{"compound": "AlGaPAs", "space_group": "Cm", "method": "r2SCAN", "V/N [Å3/atom]": 21.6}
{"compound": "Cd3SnS2Te2", "space_group": "P4/mmm", "system": "P = 0.5 GPa", "method": "PET-OMat-S (machine-learned potential)", "V/N [Å3/atom]": 25.9}